- cubic AlSb (F-43m), primary Al recoil, 7.57 eV transferred to an atom coordinated to 4 Sb, single event, 144 atoms per cell, 0 K, initial momentum along [0.34 0.92 -1], 49° off the direction to a bonded atom, Al lying 4.2 Å downrange at a lateral offset of 1.1 Å: HSE06 on r2SCAN geometries (remark: not checked against measurements) potential energy over the perfect crystal's (at the trajectory's highest frame) 6.98 eV
- amorphous Ga-Zn mixed oxide with a molar Ga-to-Zn ratio of 1:2, O atom (bonded to 2 Ga and 1 Zn at 1.83 to 2.00 Å) (the higher in coupling of 2 such), undefected host, quenched structure no. 4: r²SCAN (remark: such values missed their lab check; a learned potential made the glass) quadrupole coupling C_Q of ¹⁷O 5.39 MHz, field-gradient asymmetry η 0.26
- Ta(CH3)3Cl2 + PH3 → Ta(CH3)2(PH2)Cl2 + CH4 (gas-phase protonolysis): PBE0-D3(BJ)//ωB97X-D3(BJ) (remark: the same calculation in ωB97M-V missed its lab check on transition metals' reaction enthalpies) reaction enthalpy at 298 K -50.4 kJ/mol
- HCl adsorbed on Co/Si-terminated CoSi(100) precovered with 15.4 H per nm², 1.17 nm² cell: rev-vdW-DF2 net Bader charge on the adsorbate -0.08 e, work function change on adsorption 0.40 eV, highest harmonic wavenumber of the adsorbate 2384 cm-1
- α-cristobalite SiO2(101) surface with 4.9 single silanols/nm², etch step (*O)3SiF + H2O(g) → (*O)2SiF(OH) + *OH (H2O breaking the Si-O back bond; biaxially strained by +4%), A_cell = 1.76 nm²: HSE06-D3(BJ)//r2SCAN+rVV10 (remark: not checked against measurements; the reference surface relaxed to a lower form) adsorption energy before reaction (negative if bound) -0.69 eV, reaction energy (from the separated reactants to the product) 0.14 eV, reaction energy (from the separated reactants to the product, at the best site found) -0.12 eV
- aqueous Zr-O scission with OH⁻ as the etching species (Zr(OH)3-OZr(OH)3 cluster for ZrO2), etchant 1 mol dm⁻³, 1 additional explicit solvent water, hydrolytic cleavage: LC-ωPBE-D3(BJ)/SMD//B3LYP-D4 (remark: this method missed its lab check; the change with temperature is unreliable; the metal has fewer neighbors than in many solids, so may react far more easily than its film; the metal may hold too few waters; with so few waters the barrier may be far off; ωB97M-V's barriers on metals are below measured ones; forms with a further bridge, which can be much lower, were left out) log10 of the Eyring rate per bond in s⁻¹ (80 °C, 1 mol/L of etchant) 4.4
- S_O near the interface of monolayer MoS2 capped with amorphous HfO2, 1.2 Å deep in the a-HfO2 layer measured from interface 1, bonded to 3 Hf: HSE06+D3(BJ) (remark: one site in one model) net spin moment (charge state +2) 0.00 μB, length of the S atom's shortest bond, to O (charge state +2) 1.690 Å, intrinsic atomic orbital (IAO) charge of the S atom (charge state +2) 0.02 e
- zincblende GaAs, As-on-Ga antisite complexed with Ga-site Zn (As_{Ga}–Zn_{Ga}), charge +1, atom: As with 4 As at 2.47 to 2.49 Å, part of the defect: r²SCAN Bader charge of As (ground state) 0.07 e, change in the Bader charge of As (from the perfect crystal) 0.74 e